First-principles data

With PBE0@PBE, we obtain for GeSi5 (Cmc2_1, orthorhombic) a calculated widest gap near the Fermi level of 1.559 eV and a calculated gap between filled and empty levels of 1.559 eV. Calculations on the (110) facet of BiRuY (F-43m, cubic) (film thickness 4.7 Å) with PBE yield a mean distance to the nearest neighbour of 2.604 Å, a distance between the film's outermost nuclei of 2.421 Å and a shortest distance between two atoms of 2.524 Å. With PBE, we obtain for Ag4GeCS6 (Cm) a volume of 24.3 Å³ per atom. With LAK, we obtain for the (001) surface of ZnSn2O5 (Cmcm) (5.2 Å film) (remark: doubtful: it includes the strain energy of another functional's geometry) a surface energy of 2.06 J/m². With PBEsol, we obtain for Hg2ZnS2Se (P1, triclinic) a volume of 24.2 Å³ per atom. Calculations on a two-dimensional (2D) nanosheet of GeSe2 with PBE yield an electron affinity of 5.61 eV. With MACE-MPA-0 (machine-learned potential), we obtain for Sn7PbS2Se2Te4 (P1) a highest zone-centre vibration of the computed cell of 154.4 cm⁻¹ and an energy of mixing from Pb4SSeTe2 and Sn4SSeTe2 in the C2/m structure of 1.123 meV/atom. With PBEsol, we obtain for ordered Hf0.5Zr0.5Sn0.5Ge0.5O4 (Pmmm, orthorhombic) a mean distance from Zr to its 6 nearest neighbours of 2.088 Å. Calculations on the (100) facet of Mo3Nb2 (C2/m, monoclinic) (film thickness 6.5 Å) with rev-vdW-DF2 yield a work function of 3.81 eV. Calculations on rock salt MgSe with LDA yield a calculated widest gap near the Fermi level of 1.763 eV and a calculated gap between filled and empty levels of 1.763 eV. When MgSe (zincblende, F-43m) is measured, the band gap is 4.0 eV. Calculations on the (110) surface of TaCo2Al (P4/mmm) (7.9 Å film) with PBE (remark: doubtful: it includes the strain energy of another functional's geometry) yield a surface energy of 2.47 J/m². With AM05, we obtain for HgCd4MgSe4S2 (Cm, monoclinic) a volume of 27.3 Å³ per atom. Calculations on ordered LiBa0.5Sr0.5F3 (P4/mmm, tetragonal) with SevenNet-0 (machine-learned potential) yield a bulk modulus of 68 GPa. With SevenNet-l3i5 (machine-learned potential), we obtain for an Ag atom occupying a Cd lattice site in CdPbSSe (P3m1, trigonal) (on 1 of 9 sublattice sites) (remark: doubtful: it includes the strain energy of another functional's geometry) a substitution energy of 0.97 eV. Calculations on a slab model of the (101) surface of CuO (thickness of about 8 Å, with substitution of the outermost O by S) with PBEsol (remark: doubtful: the cells may be in different spin or electronic states, so their differences needn't come from the stated change) yield a density of states within about 0.2 eV of the Fermi level of 0.427 states/eV per atom, a spin polarisation near the Fermi level of 4.15 % and a largest spin moment on one atom of 0.311 μB. With PET-OMAD-S (machine-learned potential), we obtain for ordered LiZn0.5Cd0.5As (P-4m2, tetragonal) an elastic Debye temperature of 326.4 K.